Calculated properties

[r2SCAN on HSE06 geometries] monoclinic HfO₂, W atom occupying a Hf lattice site paired with a Sc atom occupying a Hf lattice site (WHf–ScHf), charge +2, spin 1/2, about C1 symmetry, nucleus: O with 3 Hf at 2.04 to 2.18 Å, 2.74 Å from the atom with the most spin (remark: in a test radical the isotropic part was over 25% off the all-electron value): ¹⁷O hyperfine coupling (Axx + Ayy + Azz)/3 = -12.7 MHz, uniaxial hyperfine constant b of the oxygen-17 nucleus (A∥ = a + 2b) = -12.1 MHz
[hybrid DFT (HSE06)] monoclinic ZrO₂, missing O atom paired with a Ge atom occupying a Zr lattice site (VO–GeZr), charge +1, spin 1/2, on the O site with 3 Zr at a mean 2.09 Å, about C1 symmetry, nucleus: O with 1 Ge at 2.09 Å and 3 Zr at 2.15 to 2.29 Å, 2.09 Å from the atom with the most spin (remark: this charge is never the stable one): ¹⁷O hyperfine coupling (Axx + Ayy + Azz)/3 = -76.2 MHz, uniaxial hyperfine constant b of the oxygen-17 nucleus (A∥ = a + 2b) = -15.7 MHz, e²qQ/h for ¹⁷O = -2.77 MHz, nuclear quadrupole coupling asymmetry η = 0.36, Voronoi spin population of the atom = 0.102 electrons, s-projected spin magnetization within the atom's PAW sphere = 0.009 electrons